When FeAlRh₂O₆ in Pmma is calculated with r2SCAN+U, the mass density is 6.25 g/cc and the decomposition energy (negative if stable) is 10 meV per atom.
We ran r2SCAN+U on ZnZrGeO₅ in Pbam and found that its mass density is 6.17 g/cc.
We ran r2SCAN+rVV10 on RuSbTe₄ in P1 and found that its mass density is 7.13 g/cc, its decomposition energy (negative if stable) is 52 meV per atom, its E_coh per atom is 3.46 eV per atom and its total density of states (TDOS) at EF is 0.11 per eV per atom.
When Rb₂BeO₂ in I4/mmm is calculated with DFT-r2SCAN, the mass density is 3.38 g/cc and the E_coh per atom is 4.06 eV per atom.
When CoAgGe in P2₁/m is calculated with DFT-r2SCAN, the mass density is 9.04 g/cc, the decomposition energy (negative if stable) is 50 meV per atom, the E_coh per atom is 3.84 eV per atom and the total density of states (TDOS) at EF is 0.16 per eV per atom.
We ran DFT-r2SCAN on CaZn3S4 in I-42m and found that its mass density is 3.43 g/cc, its decomposition energy (negative if stable) is 133 meV per atom and its E_coh per atom is 3.51 eV per atom.
We ran DFT-r2SCAN on La₂NbO₄ in I4̄m2 and found that its mass density is 6.14 g/cc, its decomposition energy (negative if stable) is 108 meV per atom, its E_coh per atom is 6.86 eV per atom and its total density of states (TDOS) at EF is 0.09 per eV per atom.
We ran DFT-r2SCAN on Mg₃Sc₂N₄ in P6₃/mmc and found that its mass density is 3.39 g/cc and its E_coh per atom is 4.98 eV per atom.
We ran DFT-r2SCAN on La2VN3 in Immm and found that its mass density is 6.71 g/cc, its decomposition energy (negative if stable) is 62 meV per atom, its E_coh per atom is 5.93 eV per atom and its total density of states (TDOS) at EF is 0.14 per eV per atom.
When GaZr3N5 in P63/mmc is calculated with DFT-r2SCAN, the mass density is 5.85 g/cc, the decomposition energy (negative if stable) is 217 meV per atom and the E_coh per atom is 6.21 eV per atom.
We ran r2SCAN+rVV10 on SrGePN₃ in Cmc2₁ and found that its mass density is 4.32 g/cc, its decomposition energy (negative if stable) is 98 meV per atom, its E_coh per atom is 4.83 eV per atom and its total density of states (TDOS) at EF is 0.02 per eV per atom.
When AgIn4As3 in P-3m1 is calculated with r2SCAN+rVV10, the mass density is 6.22 g/cc, the decomposition energy (negative if stable) is 225 meV per atom, the E_coh per atom is 2.93 eV per atom and the total density of states (TDOS) at EF is 0.19 per eV per atom.